{"compound": "amorphous InGaZnO_x (In/Ga/Zn molar ratio 3/1/1)", "system": "Zn atom (bonded to 4 O; 2.71 Å from the defect) at interstitial H (charge -1; as a hydroxyl; nearest metals Zn at 2.5 Å, Ga at 2.7 Å, In at 2.7 Å, Zn at 2.7 Å and In at 2.9 Å)", "method": "LAK on r2SCAN geometries", "remark": "such values missed their lab check; a learned potential made the glass; it may ionize in a larger cell; metals trap two of the electrons, and in HSE06 such forms are almost never as stable as charge +1", "⁶⁷Zn quadrupole coupling constant (C_Q) [MHz]": 20.0}
{"compound": "amorphous InGaZnO_x (In/Ga/Zn molar ratio 1/3/6)", "system": "Zn atom (bonded to 3 O at 1.83 to 2.10 Å), pristine structure from quench run 8", "method": "DFT-r2SCAN", "remark": "such values missed their lab check; a learned potential made the glass; the sign means little, as η is near 1", "⁶⁷Zn quadrupole coupling constant (C_Q) [MHz]": 49.7, "EFG asymmetry parameter η": 0.94}
{"compound": "amorphous oxide of Ga and Zn in the atomic ratio 1:5", "system": "Zn atom (bonded to 4 O; 3.64 Å from the defect) at interstitial H (charge -1; as H on metal; nearest metals Zn at 1.6 Å, Zn at 1.6 Å, Zn at 2.8 Å, Zn at 2.9 Å and Zn at 3.2 Å)", "method": "HSE06 on r2SCAN geometries", "remark": "such values missed their lab check; a learned potential made the glass; usually not the lowest form at this charge; includes a lasting rearrangement of the glass", "⁶⁷Zn quadrupole coupling constant (C_Q) [MHz]": 30.4}
{"compound": "amorphous InGaZnO_x (In/Ga/Zn molar ratio 5/1/6)", "system": "Zn atom (bonded to 4 O and 1 H; to 4 O without the defect; 1.77 Å from the defect) at two interstitial H from a split H2 (charge 0; as one H on metal and a hydroxyl; the metals nearest to either H are Zn at 1.7 Å, Zn at 1.8 Å, In at 2.7 Å, Zn at 2.7 Å and Zn at 2.7 Å)", "method": "DFT-r2SCAN", "remark": "such values missed their lab check; a learned potential made the glass; the sign means little, as η is near 1", "⁶⁷Zn quadrupole coupling constant (C_Q) [MHz]": -7.0, "EFG asymmetry parameter η": 0.96}
{"compound": "amorphous In-Ga-Zn oxide (In:Ga:Zn = 2:3:1)", "system": "Zn atom (bonded to 4 O; 2.24 Å from the defect) at an O vacancy (charge +2; the missing O was bonded to 1 In, 2 Ga and 1 Zn; nearest metals Zn at 2.2 Å, Ga at 2.3 Å, Ga at 2.3 Å, In at 2.5 Å and Ga at 3.3 Å)", "method": "HSE06 on r2SCAN geometries", "remark": "such values missed their lab check; a learned potential made the glass; includes a lasting rearrangement of the glass", "⁶⁷Zn quadrupole coupling constant (C_Q) [MHz]": 25.4}
{"compound": "amorphous In-Ga-Zn oxide (In:Ga:Zn = 2:1:2)", "system": "Zn atom (bonded to 5 O; 3.54 Å from the defect) at an O vacancy holding two H (charge +2; as one H on metal and a hydroxyl; the missing O was bonded to 2 In and 1 Zn; nearest metals In at 1.8 Å, Zn at 2.5 Å, Zn at 2.7 Å, In at 2.8 Å and Zn at 3.2 Å)", "method": "LAK on r2SCAN geometries", "remark": "such values missed their lab check; a learned potential made the glass; the structure isn't a minimum in HSE06; includes a lasting rearrangement of the glass; the sign means little, as η is near 1", "⁶⁷Zn quadrupole coupling constant (C_Q) [MHz]": 17.2}
{"compound": "amorphous InGaZnO_x (In/Ga/Zn molar ratio 5/1/3)", "system": "Zn atom (bonded to 4 O at 1.92 to 2.04 Å) (the 2nd highest in coupling of 3 such), pristine structure from quench run 5", "method": "DFT-r2SCAN", "remark": "such values missed their lab check; a learned potential made the glass", "⁶⁷Zn quadrupole coupling constant (C_Q) [MHz]": 18.6, "EFG asymmetry parameter η": 0.22}
{"compound": "amorphous In-Ga-Zn oxide (In:Ga:Zn = 3:2:1)", "system": "Zn atom (bonded to 4 O; to 5 O without the defect; 3.46 Å from the defect) at an O vacancy holding one H (charge -1; as H on metal; the missing O was bonded to 1 In, 1 Ga and 2 Zn; nearest metals Ga at 1.8 Å, Zn at 2.1 Å, In at 2.4 Å, Zn at 2.7 Å and Ga at 3.2 Å)", "method": "DFT-r2SCAN", "remark": "such values missed their lab check; a learned potential made the glass; it may ionize in a larger cell; metals trap two of the electrons, and in HSE06 such forms are almost never as stable as charge +1", "⁶⁷Zn quadrupole coupling constant (C_Q) [MHz]": 25.8, "EFG asymmetry parameter η": 0.76}
{"compound": "amorphous oxide of Ga and Zn in the atomic ratio 2:1", "system": "Zn atom (with a share of the trapped electrons; neighbours O at 1.91, 2.00 and 2.35 Å; nearest metal Zn at 2.31 Å; 2.58 Å from the defect) at interstitial H (charge -1; as a hydroxyl; nearest metals Ga at 2.5 Å, Zn at 2.5 Å, Zn at 2.5 Å, Zn at 2.6 Å and Ga at 2.7 Å)", "method": "LAK on r2SCAN geometries", "remark": "such values missed their lab check; a learned potential made the glass; metals trap two of the electrons; includes a lasting rearrangement of the glass", "⁶⁷Zn quadrupole coupling constant (C_Q) [MHz]": 32.3, "EFG asymmetry parameter η": 0.75}
{"compound": "amorphous In-Ga-Zn oxide (In:Ga:Zn = 1:3:2)", "system": "Zn atom (neighbours O at 1.91, 2.01 and 2.05 Å; H at 1.64 Å; nearest metal Ga at 3.00 Å; 1.64 Å from the defect) at an O vacancy with one H 2.1 Å away (charge -1; as H on metal; the missing O was bonded to 1 In, 1 Ga and 1 Zn; the metals nearest to the vacant site are Zn at 1.5 Å, Ga at 1.6 Å, In at 2.4 Å, Ga at 3.1 Å and Zn at 3.3 Å)", "method": "DFT-r2SCAN", "remark": "such values missed their lab check; a learned potential made the glass; the structure isn't a minimum in HSE06; metals trap two of the electrons, and in HSE06 such forms are almost never as stable as charge +1", "⁶⁷Zn quadrupole coupling constant (C_Q) [MHz]": -23.2, "EFG asymmetry parameter η": 0.69}
{"compound": "amorphous oxide of Ga and Zn in the atomic ratio 1:2", "system": "Zn atom (bonded to 4 O; 3.91 Å from the defect) at an O vacancy holding one H (charge -1; as H on metal; the missing O was bonded to 1 Ga and 2 Zn; nearest metals Zn at 1.4 Å, Ga at 1.6 Å, Zn at 2.3 Å, Zn at 3.2 Å and Zn at 3.3 Å)", "method": "DFT-r2SCAN", "remark": "such values missed their lab check; a learned potential made the glass; metals trap two of the electrons, and in HSE06 such forms are almost never as stable as charge +1", "⁶⁷Zn quadrupole coupling constant (C_Q) [MHz]": -23.3, "EFG asymmetry parameter η": 0.78}
{"compound": "amorphous In-Zn oxide (In:Zn = 1:2)", "system": "Zn atom (bonded to 4 O at 1.99 to 2.04 Å), defect-free, quenched sample 3", "method": "DFT-r2SCAN", "remark": "such values missed their lab check; a learned potential made the glass", "⁶⁷Zn quadrupole coupling constant (C_Q) [MHz]": -18.4, "EFG asymmetry parameter η": 0.47}